Calculated properties

Compound; Symmetry; experiment; Method; Result
cubic LiTl2ScCl6; Fm-3m, #225; LiTl2ScCl6 (phase not stated): density = 4.43 g/cm³ (single crystal, undoped); r2SCAN+rVV10; "energy above hull (E_hull) 0.0 meV atom⁻¹; cohesive energy 3.80 eV/atom; theoretical density 4.58 g/cm³; formation enthalpy with spin-orbit coupling -1.915 eV/atom"
tetragonal LaEuRu4Si4; P4/mmm, #123; -; DFT-r2SCAN; density of states at the Fermi energy 0.65 per eV per atom